LC-ωPBE predicts that a near-interface C dangling bond with three Si back-bonds at SiO₂ on both polar faces of 4H-SiC, in model 3 (0.7 Å into the 4H-SiC from interface 2, the C face, (000-1), of 4H-SiC against SiO2, total charge 0, reaction: C• + H2 → C-H + H) (remark: one path at one site in one model; the same calculation in HSE06 missed its lab check) has a forward activation energy of 0.37 eV, a reverse reaction barrier of 0.40 eV and an EFS − EIS of -0.03 eV.
LC-ωPBE predicts that a Si dangling bond (backed by three O) near the interface of SiO2 on Si(001) (model 4) (3.8 Å into the amorphous SiO2 from interface 1, total charge 0, reaction: Si• + H2 → Si-H + H) (remark: one path at one site in one model; the same calculation in HSE06 missed its lab check) has a forward activation energy of 0.44 eV, a reverse reaction barrier of 0.26 eV and an EFS − EIS of 0.18 eV.
DFT (r2SCAN) gives vacant O site near the junction of Si₄O₅N₂ with the (001) surface of Si (0.3 Å into the amorphous Si4O5N2 from interface 1, total charge 0, reaction: Si-Si + H2O → Si-OH + H-Si) (remark: one path at one site in one model; an end point may not be fully relaxed; more than one step, with one saddle converged; the path dips below its start; not checked against measurements) a forward activation energy of 0.44 eV.
HISS gives an O vacancy near the interface of SiO₂ on Si₀.₇₅Ge₀.₂₅(001) strained to Si (2.0 Å into the amorphous SiO2 from interface 1, total charge 0, reaction: Si-Si + H2 → Si-H + H-Si) (remark: one path at one site in one model; may include a change elsewhere in the stack; the reactants have a lower arrangement; not checked against measurements) a forward activation energy of 1.91 eV and an EFS − EIS of -0.87 eV.
HISS predicts that regular O atom near the a-Al₂O₃/a-InGa₃Zn₂O₈ interface (2.4 Å into the amorphous InGa3Zn2O8 from interface 1, total charge +1, reaction: O-H → H on another O, sought towards the channel's middle) (remark: one path at one site in one model; not checked against measurements) has a forward activation energy of 0.11 eV, a reverse reaction barrier of 0.24 eV and an EFS − EIS of -0.13 eV.
r2SCAN+rVV10 predicts that a Si dangling bond (backed by three Si, a centre of the Pb family) near the interface of Si₂N₂O on (001)-oriented Si (0.8 Å into the Si from interface 1, total charge 0, reaction: Si• + H2 → Si-H + H) (remark: one path at one site in one model; the released atom ends up bonded, not free; an end point may not be fully relaxed; more than one step, with one saddle converged; the path dips below its start; the same calculation in HSE06 missed its lab check) has a forward activation energy of 0.94 eV.
HISS gives an O vacancy near the interface of amorphous SiO2 on amorphous InGaZnO4 (6.3 Å into the amorphous InGaZnO4 from interface 2, total charge +2, reaction: H in the O vacancy + H on a nearby anion → the vacancy + H2) (remark: one path at one site in one model; the reactants have a lower arrangement; not checked against measurements) a forward activation energy of 0.72 eV.
HISS predicts that missing O atom near the interface of amorphous HfO₂ with amorphous In₂O₃ (2.0 Å into the amorphous HfO2 from interface 1, total charge +2, reaction: H in the O vacancy + H on a nearby anion → the vacancy + H2) (remark: one path at one site in one model; the H2 is bound to the site; not checked against measurements) has a forward activation energy of 1.14 eV.